Computed values

DFT-r2SCAN predicts that V_O + 2 H near the a-SiO2/a-InGaZnO4 interface (0.3 Å from interface 1 on the amorphous SiO2 side) (remark: one site in one model; a nearby site is lower; a lower state of another sort isn't counted; not checked against measurements) has an E_bind (>0 if bound) with respect to 2 separate H_i at 4.1 Å inside a-SiO2, EF at the a-InGaZnO4 conduction-band minimum of 2.35 eV.